Zr4TaWTc4C5 [P4mm]
functional: r2SCAN
remark: with spin-orbit coupling
energy relative to competing phases: 42 meV atom⁻¹

Ni3O11Pb3 [#201]
functional: r2SCAN
energy relative to competing phases: 67 meV atom⁻¹
D(E_F): 0.39 per eV per atom

AlFeIr2 [#123]
functional: r2SCAN
remark: with spin-orbit coupling
energy relative to competing phases: 31 meV atom⁻¹

AlMoS5Zr [#160]
functional: r2SCAN+rVV10
energy relative to competing phases: 17 meV atom⁻¹
cohesive energy (E_coh): 5.23 eV per atom
D(E_F): 0.15 per eV per atom

MnPdSb6 [Pn-3]
functional: r2SCAN+rVV10
remark: with spin-orbit coupling
energy relative to competing phases: 42 meV atom⁻¹

Al4Mg2N8SiZr [#1]
functional: r2SCAN
energy relative to competing phases: 77 meV atom⁻¹

Co2Se5Y2 [#8]
functional: r2SCAN+rVV10
energy relative to competing phases: 42 meV atom⁻¹
cohesive energy (E_coh): 4.89 eV per atom

BiFe2O6Sb [#36]
functional: r2SCAN+U
energy relative to competing phases: 61 meV atom⁻¹

Ag2Ge2RuS5 [#1]
functional: r2SCAN+rVV10
energy relative to competing phases: 88 meV atom⁻¹
D(E_F): 0.29 per eV per atom

O4TcTi [#109]
functional: r2SCAN+U
energy relative to competing phases: 8 meV atom⁻¹

CrCs8FN9O5 [#1]
functional: r2SCAN+rVV10
energy relative to competing phases: 27 meV atom⁻¹

AuGaSiF6 [P3]
functional: r2SCAN
energy relative to competing phases: 60 meV atom⁻¹
cohesive energy (E_coh): 4.50 eV per atom
D(E_F): 0.07 per eV per atom

FePtSi2 [#11]
functional: r2SCAN
energy relative to competing phases: -13 meV atom⁻¹

FeS [P2/c]
functional: r2SCAN
energy relative to competing phases: 31 meV atom⁻¹
D(E_F): 0.13 per eV per atom

CuAlMo2N4 [R-3m]
functional: r2SCAN
energy relative to competing phases: 70 meV atom⁻¹

La3SbSi3 [#63]
functional: r2SCAN
energy relative to competing phases: 53 meV atom⁻¹
cohesive energy (E_coh): 4.98 eV per atom
D(E_F): 0.43 per eV per atom

MgSi5 [#157]
functional: r2SCAN
energy relative to competing phases: 54 meV atom⁻¹
D(E_F): 0.02 per eV per atom

CoNiO5Sn [#14]
functional: r2SCAN+U+rVV10
energy relative to competing phases: 65 meV atom⁻¹

As4CuGeInSn [#82]
functional: r2SCAN
energy relative to competing phases: 14 meV atom⁻¹
D(E_F): 0.05 per eV per atom

Be2GaAl5Si2N10 [P21]
functional: r2SCAN
energy relative to competing phases: 28 meV atom⁻¹

CaCoCrSe6V [#8]
functional: r2SCAN
energy relative to competing phases: 66 meV atom⁻¹
cohesive energy (E_coh): 3.98 eV per atom

Cr4NbNi3O12 [#1]
functional: r2SCAN+U
energy relative to competing phases: 37 meV atom⁻¹

Ga2Mo4Ti [#25]
functional: r2SCAN
energy relative to competing phases: 4 meV atom⁻¹
D(E_F): 0.42 per eV per atom

Bi6Br6NiO12Sr5 [#38]
functional: r2SCAN+rVV10
energy relative to competing phases: 34 meV atom⁻¹